Calculated properties

amorphous InGaZnO₄ quenched at 3 K/ps, O atom (bonded to 1 In, 1 Ga and 2 Zn; 2.82 Å from the defect) (the higher in coupling of 2 such) at an O vacancy holding one H (charge -1; as H on metal; the missing O was bonded to 1 In, 1 Ga and 2 Zn; nearest metals Ga at 1.2 Å, Ga at 1.7 Å, Ga at 2.8 Å, Zn at 3.0 Å and In at 3.3 Å) by LAK on r²SCAN geometries (remark: such values missed their lab check; a learned potential made the glass; it may ionize in a larger cell; metals trap two of the electrons, and in HSE06 such forms are almost never as stable as charge +1) → ¹⁷O C_Q 3.45 MHz